Simulation summary

When the reaction Rh(CH2CHCH2)(CO)2* → Rh(CH2CHCH)(CO)2* + H* on Al/Rh-terminated RhAl(110) precovered with 2.0 CH2CHCH2 per nm² (1.01 nm² cell) is calculated with optB88-vdW//rev-vdW-DF2 (remark: the same calculation in rev-vdW-DF2 missed its lab check on clean surfaces' barriers), the activation energy from the adsorbed reactant is 1.09 eV, the transition-state energy referenced to the vapour-phase reactant is -1.70 eV and the TS energy shift, covered minus clean surface, gas-referenced is 0.01 eV.

We ran HSE06 on r²SCAN+rVV10 geometries on erbium-doped HfO2 in the polar Pca2_1 phase, Er on 6.25% of cation sites with compensating V_O on 1.56% of O sites ((111)-oriented film at -2% epitaxial strain, biaxial, one Hf30Er2O63 special quasirandom structure, uniform switching through the Pbcm phase, oxygen ions passing through the cation planes) (remark: not checked against measurements) and found that its energy barrier to polarisation reversal, ΔE_b is 177.3 meV per formula unit.

When scandium incorporated on the magnesium sublattice (Sc(Mg)) in MgO (magnesium oxide) (overall spin moment 0 μB when the defect charge is +1, 1 μB when it is 0) is calculated with DD-r²SCAN (remark: the carrier changes its orbital on the way; such barriers missed their lab check, and real ones can be far lower), the E_b (Marcus), electron capture, q = +1 is 0.00 eV.

When the etch step H2O2(g) → H2O (near the surface, with no covalent bond to it) + O (on the site's own Si and its neighbour Si), with the surface's Si-Si (the named bond) parted (the first reaction of H2O2 near the Si-Si chain bond of (*Si)(*SiH)2SiF) on Si(110):H (1 H per top Si) (1.25 nm² surface cell) is calculated with r²SCAN+rVV10, the scissile O–O bond length in the transition-state geometry is 1.75 Å and the lower bound on the imaginary frequency of the transition state is 489 cm-1.

When a Ga atom (bonded to 4 O; 2.77 Å from the defect) at interstitial H (charge +1; as a hydroxyl; nearest metals Ga at 2.5 Å, Ga at 2.6 Å, Ga at 2.8 Å, Ga at 2.9 Å and In at 3.1 Å) in a-In-Ga-O (cation ratio In:Ga = 1:2) is calculated with HSE06 on r²SCAN geometries (remark: such values missed their lab check; a learned potential made the glass; includes a lasting rearrangement of the glass; the sign means little, as η is near 1), the ⁷¹Ga quadrupolar coupling constant C_Q is 18.4 MHz.

We ran LAK on r²SCAN geometries on a Zn atom (bonded to 4 O; 3.58 Å from the defect) at interstitial H (charge -1; as a hydroxyl; nearest metals Zn at 2.4 Å, Zn at 2.5 Å, Ga at 2.6 Å, Ga at 2.7 Å and Zn at 2.7 Å) in amorphous Ga-Zn oxide (Ga:Zn = 1:1) (remark: such values missed their lab check; a learned potential made the glass; metals trap two of the electrons; includes a lasting rearrangement of the glass) and found that its C_Q(⁶⁷Zn) is 27.0 MHz.

We ran r²SCAN+rVV10 on polar orthorhombic (Pca21) HfO2 with Ca on 3.12% of the cation sites and W on 3.12% of the cation sites (zero external stress, one Hf30CaWO64 SQS supercell, one domain, index 1 for the long axis and 3 for the polar axis, pointing along P relative to fluorite) (remark: not checked against measurements) and found that its elastic tensor component C44 is 95 GPa, its elastic tensor component C55 is 94 GPa and its elastic tensor component C66 is 135 GPa.

When MgZnO2 (Pmc2₁) containing 6.6×10²⁰ cm⁻³ Mo dopants on Zn sites (Mo occupancy of 3.12% of the Zn sites) (ordered alloy, periodic array of neutral dopants, at the undoped r2SCAN lattice, site symmetry 1, no spin-orbit coupling) is calculated with r2SCAN meta-GGA (remark: not checked against measurements; another form is close in energy, and other methods may prefer it), the ΔE_V on doping (host-core aligned) is -0.012 eV, the spectral weight retained by the valence band edge is 90 %, the Mo-projected weight of the valence-band edge is 0.0 %, the minority-spin VBM minus majority-spin VBM is 0.003 eV, the energy shift of the bottom of the conduction band on doping, with the cores of the host atoms lined up is -0.086 eV and the remaining spectral weight at the bottom of the conduction band is 58 %.